When the conversion of surface-bound CH3OH to surface-bound CH2OH and one H adatom on Ir(211) with acac preadsorbed at an areal density of 1.6 nm⁻² (1.82 nm² cell, acac: acetylacetonate) is calculated with harmonic transition-state theory on r2SCAN+rVV10//rev-vdW-DF2 (remark: the same calculation in rev-vdW-DF2 missed its lab check on clean surfaces' barriers; the layer has a lower arrangement that the search missed; the layer rearranges into a higher form than its reference, and a lower one may exist; the search may have missed a lower arrangement of the layer; any barrier to entering the layer is left out), the log10 of the reaction probability per collision from the gas (300 °C, if the layer doesn't block it) is 0.0. When SiH4* → SiH3* + H* on CoSi(100) (Co/Si-terminated) with 3.2 nm⁻² of preadsorbed N,N'-dimethylacetamidinate (1.56 nm² cell, Me-amd: N,N'-dimethylacetamidinate) is calculated with harmonic transition-state theory on optB88-vdW//rev-vdW-DF2 (remark: the same calculation in rev-vdW-DF2 missed its lab check on clean surfaces' barriers; the layer has a lower arrangement that the search missed), the log10 of the reaction probability per collision from the gas (300 °C, if the layer doesn't block it) is -0.1. We ran harmonic transition-state theory on optB88-vdW//rev-vdW-DF2 on MoF6* → MoF5* + F* on Mo(321) precovered with 5.4 CH3/nm² (A = 1.11 nm²) (remark: the same calculation in rev-vdW-DF2 missed its lab check on clean surfaces' barriers; may be too fast, as any rise to the separated fragments isn't counted; further bonds break past the saddle) and found that its log10 of the reaction probability per collision from the gas (300 °C, if the layer doesn't block it) is 0.0. When the dissociation of Ru(CO)5* into Ru(CO)4* and CO* on the Ru(0001) surface precovered with CO at 7.5 nm⁻² (A = 1.59 nm²) is calculated with harmonic transition-state theory on rev-vdW-DF2 (remark: this method missed its lab check on clean surfaces' barriers; the saddle has no imaginary mode on a rigid slab; may be too fast, as any rise to the separated fragments isn't counted), the log10 of the reaction probability per collision from the gas (300 °C, if the layer doesn't block it) is 0.0.